Calculated properties

Calculations on spinel Mg₂VO₄ (ferromagnetic order) with PBEsol yield a magnetization M of 0.1 Bohr magnetons per atom.
With PBEsol, we obtain for TlCaBr₃ (#221) (fixed CsCaBr₃ cell) a conduction-band effective mass of 0.47 m₀.
With r2SCAN, we obtain for Ba₃Ti₂SnO₉ (#35) (-1.2% [010] uniaxial strain) an average volume per atom of 13 Å³ per atom.
With PBEsol, we obtain for a freestanding sheet of ordered GeS₀.₅Se₁.₅ a calculated band-gap energy of 0.0 eV.